Simulation summary

- RuTiO$_{4}$ [Cmmm]: r²SCAN+D3(BJ) (remark: doubtful) ΔH$_{f}$ -2.20 eV atom⁻¹
- AlGa$_{3}$In$_{2}$AsP$_{5}$ [P1]: PET-MAD-S 1.6+D3(BJ) (machine-learned potential) ΔH$_{f}$ -0.47 eV atom⁻¹
- WMo2S3Se3 [Cm]: PBE+D3(BJ) ΔH$_{f}$ -0.82 eV atom⁻¹
- CuH$_{2}$ [P4$_{2}$/mnm]: PET-MAD-S 1.6 (machine-learned potential) ΔH$_{f}$ 0.28 eV atom⁻¹
- Pb3Sn3S3Te2Se [Cm]: r²SCAN+rVV10 ΔH$_{f}$ -0.51 eV atom⁻¹
- Pb$_{3}$SnO$_{4}$ [I4mm]: SevenNet-0 (machine-learned potential) (remark: doubtful: it includes the strain energy of another functional's geometry) ΔH$_{f}$ -1.21 eV atom⁻¹
- Hf$_{2}$SrBaO$_{6}$ [Imm2]: PBE ΔH$_{f}$ -3.31 eV atom⁻¹
- Cd$_{2}$Be [C2/c]: PBE+D3(BJ) (remark: doubtful: it includes the strain energy of another functional's geometry) ΔH$_{f}$ 0.28 eV atom⁻¹
- ordered Mg$_{0.25}$Zn$_{0.75}$Cl$_{2}$ [P1]: r2SCAN ΔH$_{f}$ -1.53 eV atom⁻¹
- Ta$_{3}$Hf$_{2}$C$_{5}$ [Immm]: r2SCAN ΔH$_{f}$ -0.93 eV atom⁻¹
- ordered In$_{0.75}$Al$_{0.25}$N [Pm]: LDA (remark: doubtful: it includes the strain energy of another functional's geometry) ΔH$_{f}$ -0.68 eV atom⁻¹
- hexagonal barium dichloride: rSCAN (remark: doubtful: it includes the strain energy of another functional's geometry) ΔH$_{f}$ -2.90 eV atom⁻¹ [observed: BaCl2 (Pnma): formation enthalpy = -860.1 kJ/mol (298.15 K)]